DFT results

Formula, Case, Functional, Remark, Result
(100) slab in vacuum with 6 cation layers cleaved from bulk α-PbO2-type TiO2 (space group Pbcn), "hkl in the 4.5 × 5.5 × 4.9 Å cell setting, 1 HF/27 Å² adsorbed on each face", r2SCAN+rVV10, not checked against measurements, "effective coordination number in cation layer 1 (counted from the surface, mean of both faces) 4.8; effective coordination number in cation layer 2 (counted from the surface, mean of both faces) 5.7; effective coordination number in cation layer 3 (counted from the surface, mean of both faces) 5.6"
isolated slab with 8 metal-atom layers built from bulk antipolar Pbca HfO2 in the (210) orientation, "hkl in the 10.0 × 5.2 × 5.0 Å cell setting, 3 H2O/73 Å² adsorbed on each face", r2SCAN+rVV10, not checked against measurements, "effective coordination number in cation layer 1 (counted from the surface, mean of both faces) 6.0; effective coordination number in cation layer 2 (counted from the surface, mean of both faces) 6.8; effective coordination number in cation layer 3 (counted from the surface, mean of both faces) 6.8; effective coordination number in cation layer 4 (counted from the surface, mean of both faces) 6.9"
"wurtzite GaN (11-20) slab model (space group P63mc, 10 cation layers, no substrate)", H2O coverage of 3 per 29 Å² on each side, r2SCAN+rVV10, not checked against measurements, "effective coordination number in cation layer 1 (counted from the surface, mean of both faces) 3.9; effective coordination number in cation layer 2 (counted from the surface, mean of both faces) 4.0; effective coordination number in cation layer 3 (counted from the surface, mean of both faces) 4.0; effective coordination number in cation layer 4 (counted from the surface, mean of both faces) 4.0; effective coordination number in cation layer 5 (counted from the surface, mean of both faces) 4.0"
isolated slab of 4 cation layers cleaved from bulk rutile SnO2 (P42/mnm) along the (110) plane, 4 adsorbed HF per face in a 2×1 cell (43 Å²), r2SCAN+rVV10, not checked against measurements, "effective coordination number in cation layer 1 (counted from the surface, mean of both faces) 6.0; effective coordination number in cation layer 2 (counted from the surface, mean of both faces) 6.0"
free-standing (101) slab of polar orthorhombic (Pca21) ZrO2 with 5 cation layers, "polar axis along c, clean surfaces", r2SCAN+rVV10, not checked against measurements; it may have no barrier to the lower form; only metastable, effective coordination number in cation layer 1 (counted from the polarization's positive face) 4.5; effective coordination number in cation layer 2 (counted from the polarization's positive face) 6.7; effective coordination number in cation layer 3 (counted from the polarization's positive face) 6.7; effective coordination number in cation layer 4 (counted from the polarization's positive face) 6.5; effective coordination number in cation layer 5 (counted from the polarization's positive face) 4.9
a free-standing (110) film of 10 cation layers cut from rock salt (Fm-3m) ZnO, "2×2 cell, with 5 H2O taken up on each face per 51 Å² cell", r2SCAN+rVV10, not checked against measurements, "effective coordination number in cation layer 1 (counted from the surface, mean of both faces) 5.1; effective coordination number in cation layer 2 (counted from the surface, mean of both faces) 5.9; effective coordination number in cation layer 3 (counted from the surface, mean of both faces) 6.0; effective coordination number in cation layer 4 (counted from the surface, mean of both faces) 6.0; effective coordination number in cation layer 5 (counted from the surface, mean of both faces) 6.0"
"t-Hf0.5Zr0.5O2 (100) slab in vacuum (P42/nmc, 8 cation layers)", "indices based on a 3.6 × 3.6 × 5.2 Å unit cell, layered Hf/Zr ordering, 1 adsorbed HF per face, 37 Å² surface cell", r2SCAN+rVV10, not checked against measurements; it may have no barrier to the lower form; only metastable, "effective coordination number in cation layer 1 (counted from the surface, mean of both faces) 5.8; effective coordination number in cation layer 2 (counted from the surface, mean of both faces) 7.0; effective coordination number in cation layer 3 (counted from the surface, mean of both faces) 6.5; effective coordination number in cation layer 4 (counted from the surface, mean of both faces) 6.7"